formula	case	functional	remark	result
Si(NHSiH₃)(NH₂)₂-NHSiH₃ + H2O reaction in aqueous solution (Si–N cleavage, silicon nitride cluster model)	associative pathway in pure water, 3 extra explicit H2O	ωB97M-V/SMD//B3LYP-D4	this method missed its lab check	electronic energy of the fourth intermediate relative to the separated reactants (adduct) -40.7 kJ/mol; electronic energy of the fifth intermediate relative to the separated reactants (adduct) -37.6 kJ/mol
cleavage of the Si-N bond in Si(NHSiH₃)(NH₂)₂-NH₂ (Si3N4 cluster model) by aqueous HF in the presence of HCl	3 additional explicit water molecules, 1 M preassociated etchant, associative pathway	ωB97M-V/SMD//B3LYP-D4	this method missed its lab check	electronic energy of the fourth intermediate relative to the separated reactants (adduct) -173.3 kJ/mol; electronic energy of the third transition state relative to the separated reactants (2 H transfers) -155.2 kJ/mol; electronic energy of the fifth intermediate relative to the separated reactants (adduct) -182.6 kJ/mol; electronic energy of the fourth transition state relative to the separated reactants (Si-F forms) -170.4 kJ/mol; electronic energy of the sixth intermediate relative to the separated reactants (adduct) -249.6 kJ/mol; electronic energy of the fifth transition state relative to the separated reactants (Si-N breaks) -205.7 kJ/mol